Calculated properties

DFT-HSE06 run on hexagonal digallium trisulfide, +2% biaxial strain in the (0001) plane finished: computed Eg = 2.91 eV [experiment: unstrained Ga2S3 (Cc): band gap = 3.2 eV]
DD-PBE0 run on rhombohedral NaGaIn2I6 (sodium gallium indium iodide) (R-3) finished: computed Eg = 1.55 eV
DFT (LDA) run on tetragonal KS8 (potassium sulfide) (I-4m2) finished: computed Eg = 0.00 eV
DFT-HSE06 run on hexagonal SrCu2 intermetallic (P6/mmm), on the lattice of SrZn2 finished: computed Eg = 0.00 eV
DFT-PBEsol run on NaCuHgGeSSe3 (P1) (remark: doubtful: the gap is so narrow that the bands may be crossed or inverted) finished: computed Eg = 0.07 eV
HSEsol run on orthorhombic MoPt5 intermetallic (Cmmm) finished: computed Eg = 0.00 eV
DFT-PBEsol run on InSn2 (Fmmm) finished: computed Eg = 0.00 eV
GW (G₀W₀@r2SCAN) run on Bi2P2Te4IBr3 (Cm) finished: computed Eg = 0.97 eV